Ru(10-10) surface carrying 8.7 adsorbed fluorine atoms per nm², with no termination before adsorption, removal of one surface atom as RuF5(g), simulation cell with a 0.92 nm² cross-section parallel to the surface
functional: rev-vdW-DF2//r²SCAN+rVV10
remark: not checked against measurements; an upper bound; its electronic state is in doubt; r2SCAN+rVV10's magnetism here may be an artefact
ΔE_removal at the most favorable site found, with any ligands drawn from the surface: 7.22 eV